First-principles data

## BiGa8Se7 [C2/m, monoclinic], short dopant–dopant distance
r2SCAN+D3(BJ) results
shortest distance between the two Bi atoms: 3.084 Å

## BiCd7Se8 [Cm, monoclinic], short dopant–dopant distance
DFT-r2SCAN results
shortest distance between the two Bi atoms: 5.588 Å